DFT results

Task: estimate the DFT (PBEsol) result for δ′-NbN (P63/mmc) (+2.4% uniaxial strain along [0001]).
Answer: density of states N(E) averaged over approximately E$_F$ ± 0.2 eV 0.194 states/eV per atom, mean Fermi velocity ⟨v$_F$⟩ 4.304 10⁵ m/s, ΔE vs. the undeformed cell 10.42 meV per atom and σ (uniaxial, tension positive) 13.50 GPa

Task: estimate the WC result for HfMoN2 (P-3m1) (remark: doubtful).
Answer: density of states N(E) averaged over approximately E$_F$ ± 0.2 eV 0.254 states/eV per atom

Q: What does r2SCAN meta-GGA give for Tl3Al (P-6m2) (remark: doubtful)?
A: The density of states N(E) averaged over approximately E$_F$ ± 0.2 eV is 0.314 states/eV per atom.

Q: What does WC give for LiPd$_2$Sn (Fm-3m, #225)?
A: The density of states N(E) averaged over approximately E$_F$ ± 0.2 eV is 0.396 states/eV per atom and the mean Fermi velocity ⟨v$_F$⟩ is 8.659 10⁵ m/s.